First-principles data

Te2Y [P4/nmm, No. 129], (100) facet, 15.3 Å thick layer
functional: GGA-PBEsol
remark: doubtful
near-Fermi-level density of states (DOS, window half-width ≈ 0.2 eV): 0.265 states/eV per atom